{"compound": "isolated Pd atom on TiN(111) precovered with 1 ML of NH at the next-layer N positions", "system": "unreacted with the surface", "method": "DFT-PBEsol", "remark": "the same calculation in r2SCAN+rVV10 missed its lab check; an idealized termination", "adsorption energy relative to the isolated gas-phase atom (positive = exothermic) [eV]": 1.58}
{"compound": "porous carbon-doped oxide (SiCOH) with a methyl-to-silicon ratio of 2:3 (Si₂₇C₁₈O₄₅H₅₄ supercell)", "system": "reaction Si-O + HCl → Si-Cl + H-O of one molecule with one Si-O bond, for one representative 1.62 Å Si–O bond, attacked Si coordinated by 3 O and 1 C, leaving O by 2 Si, Si–O–Si angle 141°", "method": "PBE0-D3(BJ) on r2SCAN+rVV10 geometries", "remark": "barely checked against measurements; the glass is a bond-switching model; probably about 0.2 eV too low, to judge by coupled cluster on molecules", "energy of the activated complex relative to the free gas and the bare glass [eV]": 1.17, "activation energy Ea from the lowest-energy pre-reaction state at the bond [eV]": 1.52}
{"compound": "Hf₀.₅Zr₀.₅O₂ in the monoclinic P21/c phase, Ga substituting on 6.25% of cation sites and F on 3.12% of anion sites", "system": "relaxed lattice parameters and positions (zero stress), one Hf₁₅Zr₁₅Ga₂O₆₂F₂ SQS, no configurational averaging", "method": "DFT-PBEsol", "remark": "not checked against measurements", "shortest pseudocubic lattice parameter [Å]": 5.111, "median of the three pseudocubic lattice parameters [Å]": 5.166, "longest pseudocubic lattice constant [Å]": 5.301}
{"compound": "gaseous W(NH2)3", "system": "name: triamidotungsten", "method": "ωB97X-D3(BJ)", "E_ZPE [eV]": 2.046}